DFT results

| Formula | Space group | System | Theory | Result |
|---|---|---|---|---|
| La3Pt9AlB2 | P-3m1 | - | HSE06 | density of states N(E) averaged over approximately EF ± 0.4 eV 0.237 states/eV per atom |
| Ba2ScPd4Sb3 | P-4m2 | - | PBEsol | density of states N(E) averaged over approximately EF ± 0.4 eV 0.561 states/eV per atom |
| Ti3NbGe8 | C222 | V substituting for Nb, 1 in 4 | BEEF-vdW | density of states N(E) averaged over approximately EF ± 0.4 eV 0.354 states/eV per atom |
| ordered Ta0.375Nb0.625 | P4/mmm, tetragonal | - | TASK | density of states N(E) averaged over approximately EF ± 0.4 eV 1.291 states/eV per atom |
| HfTaN2 | P-3m1, trigonal | Ti_{Hf}, 1 of 9 replaced | PBEsol | density of states N(E) averaged over approximately EF ± 0.4 eV 0.425 states/eV per atom |
| Sn4Te5 | P-3m1, trigonal | S_{Te} (site 1 of 3), x_S = 20% | HSEsol | density of states N(E) averaged over approximately EF ± 0.4 eV 0.367 states/eV per atom |
| Hf3Cu4Si2 | P-62m, hexagonal | neutral v_{Cu} (9-fold site), 27-site supercell | SOGGA11 | density of states N(E) averaged over approximately EF ± 0.4 eV 0.366 states/eV per atom |
| V2SnPt2Se10 | Cm, monoclinic | - | r2SCAN+D3(BJ) | density of states N(E) averaged over approximately EF ± 0.4 eV 0.367 states/eV per atom; spin polarization P close to the Fermi level 49.00 %; largest atomic spin magnetic moment 1.514 μ_B |